Simulation summary

Crystal; Case; Functional; Remark; Molecular adsorption energy (negative if bound) [eV]
OH-terminated amorphous SiO₂ (4.1 OH nm⁻²); "(1,3-cyclohexadiene)(p-cymene)ruthenium adsorbed on a full inhibitor layer of acetic acid (bound by AcOH + OH* → C2H3O2* + H2O; 3.4 per nm²), less one molecule per cell,, lateral cell area: 1.45 nm²"; HSE06-D3(BJ)//r2SCAN+rVV10; "not checked against measurements; one patch of a glass that a learned potential made; the slab has a lower form"; -0.99